## bare Mo(110) surface, reaction Mo(NtBu)2(NMe2)2 → Mo(NtBu)2(NMe2)* + NMe2* (Mo(NtBu)2(NMe2)2 = bis(tert-butylimido)bis(dimethylamido)molybdenum) at a full inhibitor layer of aniline (bound by aniline → C6H6N* + ½ H2; 2.6 per nm²), less one molecule per cell,, 1.54 nm² surface unit cell
r²SCAN+rVV10 results
remark: not checked against measurements; an unconfirmed saddle
transition-state energy relative to the separated reactants: -0.82 eV
barrier height measured from the adsorbed state: 0.32 eV
shift of the transition-state energy by the inhibitor, inhibited less uninhibited surface, each at its best site: 3.83 eV

## amorphous indium-zinc oxide (1:5 In:Zn), In atom (bonded to 6 O at 2.13 to 2.35 Å), undefected host, quenched structure no. 2
r²SCAN with semicore states results
remark: such values missed their lab check, which had only other elements; a learned potential made the glass
¹¹⁵In quadrupolar coupling constant C_Q: -200 MHz

## an O vacancy near the interface of amorphous SiO2 on amorphous InGaZnO4, 1.2 Å into the amorphous InGaZnO4 from interface 2, total charge +1, reaction: H in the O vacancy → the vacancy + H on a nearby anion
r²SCAN + harmonic transition-state theory results
remark: one path at one site in one model; the products have a lower arrangement; only H's modes are counted; no tunnelling; not checked against measurements
reverse H/D kinetic isotope effect at 125 °C: 4.4
reverse H/D kinetic isotope effect at 400 °C: 2.4

## clean (100) surface of TiN, 1-hexyne adsorbed, 1.16 nm² surface unit cell
optB88-vdW//r²SCAN+rVV10 results
remark: not checked against measurements
molecular adsorption energy (negative if bound): -1.00 eV

## OH⁻-induced Si–O bond breaking in the oxidized-SiGe model compound SiF₃-OGe(OH)₃ in water, 1 M etchant, 3 more waters treated explicitly, associative channel
PBE0-D3(BJ)/SMD//B3LYP-D4 results
remark: this method missed its lab check; the vibrations don't confirm a saddle
Gibbs free energy of the fourth transition state (Si-O bond cleavage) relative to the separated reactants at 25 °C: -9.5 kJ mol⁻¹

## AlN(10-10), with one NH2 on each top Al and one H on each top N, band of the rock of CH3 bonded to Si (mixed with the antisymmetric Si-C stretch of CH3 bonded to Si; the 3rd highest in wavenumber of 3 such; 2 modes per cell) at the reacting site after the step N-H* + SiMe3(NMe2) → N-SiMe3* + HNMe2, 0.9 nm² cell
r²SCAN+rVV10 results
remark: the product may have lower forms
lower end of the band's harmonic frequency range: 664 cm^-1
position of the band's highest-lying mode in the harmonic approximation: 672 cm^-1

## amorphous phase of In-Ga-Zn-O with 1:2:1 cation stoichiometry, Ga atom (bonded to 4 O; 3.96 Å from the defect) at an O vacancy (charge 0; the missing O was bonded to 1 In, 1 Ga and 1 Zn; nearest metals Ga at 1.6 Å, Zn at 1.8 Å, In at 2.0 Å, Zn at 3.4 Å and Ga at 3.5 Å)
HSE06 on r²SCAN geometries results
remark: such values missed their lab check; a learned potential made the glass
NQCC C_Q for Ga-71: -11.6 MHz

## breakdown of CHNH₂ already adsorbed on copper (111) into NH₂* and CH*
RPBE//rev-vdW-DF2 results
remark: not checked against measurements
reaction energy E_rxn, non-interacting separate adsorbates: 0.64 eV

## gas-phase reaction AsCl2Br → AsCl2 + Br
PBE0-D3(BJ) results
As-Br bond length to the leaving ligand in the reactant: 2.329 Å
summed Wiberg-Mayer bond order to the departing ligand: 0.96
relaxed force constant of the bond that breaks: 189 N/m
atoms-in-molecules (AIM) charge on the leaving ligand in the reactant: -0.36 e
vertical electronic dissociation energy (unrelaxed fragments): 269 kJ mol⁻¹

## regular In-O bond near the a-Al₂O₃/a-InGaZnO₄ interface, 3.3 Å into the amorphous InGaZnO4 from interface 2, total charge 0, reaction: In-O + NH3 → In-NH2 + H-O
r²SCAN+rVV10 + transition-state theory with a kT/h prefactor results
remark: one path at one site in one model; not checked against measurements
decadic logarithm of the forward rate constant in 1/s, corrected for zero-point energy, at 125 °C: 1.4
decadic logarithm of the forward rate constant in 1/s, corrected for zero-point energy, at 400 °C: 6.3
log10 of the reverse-reaction rate per second with zero-point vibrational energy correction, 125 °C: 6.9
log10 of the reverse-reaction rate per second with zero-point vibrational energy correction, 400 °C: 9.6

## (110) surface of fluorite CoSi₂ with one C adatom per cell, surface area per cell: 120 Å²
r²SCAN results
remark: the bare face reconstructs in this cell
mean Co-C nearest-neighbour distance for bonds between added atoms and the substrate: 1.91 Å
mean Si-C nearest-neighbour distance for bonds between added atoms and the substrate: 1.81 Å

## MoO(NH₂)Cl* → MoO(NH)Cl* + H* on the Mo/N-terminated β-Mo₂N(001) surface
RPBE//rev-vdW-DF2 results
Ea from the adsorbed reactant: 1.38 eV

## 2×1-reconstructed (100) face of silicon with one hydrogen atom chemisorbed on every dimer atom, band of the symmetric N-C stretch of CH3 bonded to N (mixed with the rock of CH3 bonded to N; 2 modes per cell) at the reacting site after the step Si-H* + HfCp(NMe2)3 → Si-Hf(C5H5)(NMe2)2* + HNMe2, 1.2 nm² supercell
PBEsol results
remark: not checked against measurements; the product may have lower forms
IR intensity per cell with the field normal to the surface: 4.4 km/mol

## InGaZnO₄ (amorphous), O atom (bonded to 1 In, 1 Ga and 1 Zn at 1.79 to 2.09 Å), undefected host, quenched structure no. 1
HSE06 on r²SCAN geometries results
remark: such values missed their lab check; a learned potential made the glass
oxygen-17 quadrupolar coupling C_Q: 5.15 MHz

## 5-atom Ru cluster on the bare m-HfO₂(-111) surface, best structure from the search, no reaction with the substrate
r²SCAN+rVV10 results
remark: this method missed its lab check; rests on an intact structure that is metastable against reacting with the surface
energy gain per atom on clustering of isolated adatoms (positive if clustering is favourable): 1.74 eV
E_(N−1) + E1 − EN (adsorbed clusters and isolated adatom): 2.66 eV

## dissociative ionization of gas-phase RuF₃(OH) by electron impact to give RuF₂(OH)⁺ + F + 2e⁻
PBE0-D3(BJ)//ωB97X-D3(BJ) results
remark: not checked against measurements; a ground state's spin is unsure
0 K thermochemical threshold energy: 13.15 eV

## zircon-type HfSiO₄, vacancy–H complex (V_Hf–Hᵢ), charge -3, atom: O with 1 Si at 1.59 Å and 1 Hf at 2.06 Å, 2.2 Å from the defect
r²SCAN results
ground-state partial charge on oxygen from Bader analysis: -1.45 e
Bader charge difference Δq of O (defective minus pristine crystal): 0.03 e

## Ir(CH3C(O)CC(CH3)O)(acac)2 adsorbed on Ir(211), acac: acetylacetonate
rev-vdW-DF2 results
remark: this method missed its lab check
E_f (vs. Ir(s), CH₄(g), H₂O(g), H₂(g)): 13.21 eV

## gaseous MoO2(Me-amd)2, name: bis(N,N'-dimethylacetamidinato)dioxomolybdenum
ωB97M-V//ωB97X-D3(BJ) results
N 2p contribution to the orbital from which the electron is removed in vertical ionisation: 82 %
H 1s contribution to the orbital from which the electron is removed in vertical ionisation: 10 %
root-mean-square radius of the orbital emptied on vertical ionisation: 1.9 Å

## Ti(N(CH3)2)Cp adsorbed on Si-terminated TiSi(210) (axes b < c < a)
rev-vdW-DF2 results
nearest surface Si distance from adsorbate Ti: 2.46 Å
shortest Ti(adsorbate)–Ti(surface) bond length: 2.88 Å
nearest surface Ti distance from adsorbate N: 2.18 Å
intra-adsorbate Ti–N bond length: 2.13 Å
intra-adsorbate C–N bond length: 1.48 Å
longest titanium-carbon bond length in the adsorbate: 2.39 Å

## Be-substituted wurtzite ZnO (8.33% cation-site substitution), (0001) epitaxial film, +1% biaxial strain, alloy modeled by one Zn₄₄Be₄O₄₈ SQS
LDA results
remark: not checked against measurements
longitudinal sound velocity v33^D: 6.59 km s⁻¹

## wurtzite AlN with Ti on 2.08% of the cation sites and C on 2.08% of the anion sites, stress-free, one quasi-random Al47TiCN47 cell
r²SCAN+rVV10 results
average AIM (Bader) charge of Al: 2.50 e
average AIM (Bader) charge of Ti: 1.95 e
average AIM (Bader) charge of N: -2.49 e
average AIM (Bader) charge of C: -2.59 e

## tetragonal (P42/nmc) ZrO2 with Y on 6.25% of the cation sites and Ta on 6.25% of the cation sites, clamped to the polar phase's (001) plane at 0% biaxial strain, in its own lowest orientation, one quasi-random Zr28Y2Ta2O64 cell
r²SCAN+rVV10 results
average AIM (Bader) charge of Y: 2.26 e
average AIM (Bader) charge of Zr: 2.70 e
average AIM (Bader) charge of Ta: 3.01 e
average AIM (Bader) charge of O: -1.34 e

## germanium (100) surface, 2×1 dimer reconstruction, with one hydrogen atom on each dimer atom, reaction Ge-H* + SiMe3(NMe2) → Ge-SiMe3* + HNMe2 (SiMe3(NMe2) = (dimethylamino)trimethylsilane), cell footprint 1.28 nm², gas pressure set to 10 Pa
transition-state theory on ωB97M-V//r²SCAN+rVV10 results
remark: r2SCAN+rVV10 missed its lab check on sticking probabilities
log10 of the net rate per site in s⁻¹ at 150 °C, ignoring competing reactions: -9.6
log10 of the net rate per site in s⁻¹ at 250 °C, ignoring competing reactions: -8.1
log10 of the net rate per site in s⁻¹ at 350 °C, ignoring competing reactions: -7.1
log10 of the net rate per site in s⁻¹ at 450 °C, ignoring competing reactions: -6.3